Calculated properties

According to HISS, In on Ga's site next to Zn on Ga's site in wurtzite GaN [P63mc] (net spin 1 μB at charge 0 and 0 μB at charge -1) has a generalized coordinate change ΔQ, charge states 0/-1 of 2.36 amu^½ Å and a max. atomic displacement, 0/-1 of 0.22 Å.
According to hybrid DFT (HSE06), Zn_Hf point defect close to the interface of amorphous HfO2 on amorphous InGa3Zn2O8 (z = 5.6 Å into a-HfO2 (z = 0 at interface 2), bonding neighbors: 7 O) (remark: one site in one model; a metastable level; includes a wider rearrangement of the stack; involves a charge at which the stack's own anions bond to each other; not converged with the cell's size; this method missed its lab check; includes rebonding) has an offset ΔQ of the potential energy minima in the configuration coordinate diagram, 0/-1 of 6.6 amu^½ Å.
According to hybrid DFT (HSE06), osmium on the zinc site (Os_Zn) in wurtzite ZnO (total spin moment of 2 μB in the +2 charge state and 3 μB in the +1 charge state, with a metastable structure in the +2 charge state) (remark: the spin is unsure) has a generalized coordinate change ΔQ, charge states +2/+1 of 4.70 amu^½ Å and a max. atomic displacement, +2/+1 of 0.25 Å.
At the hybrid DFT (HSE06) level, manganese on the silicon site (Mn_Si) in 3C-SiC (μ_tot(q = +1) = 2 μB, μ_tot(q = 0) = 3 μB) shows a generalized coordinate change ΔQ, charge states +1/0 of 0.84 amu^½ Å and a max. atomic displacement, +1/0 of 0.07 Å.